Computed values

a stack of MoSe2, MoSe2 and WSe2 (bottom to top) in AbA BcB CbC stacking (stacking sequence read from the bottom up, capital letters denote anions, lattice-matched by strain) was studied in DFT (LDA) (remark: not checked against measurements), where its van der Waals gap between the facing atomic planes of layers 1 and 2 from the bottom equals 3.042 Å and its van der Waals gap between the facing atomic planes of layers 2 and 3 from the bottom equals 3.056 Å. 3-layer WSe₂ with AbA BcB CbC stacking (stacking sequence read from the bottom up, capital letters denote anions) was studied in optB86b-vdW (remark: not checked against measurements), where its van der Waals gap between the facing atomic planes of layers 1 and 2 from the bottom equals 3.197 Å and its van der Waals gap between the facing atomic planes of layers 2 and 3 from the bottom equals 3.186 Å.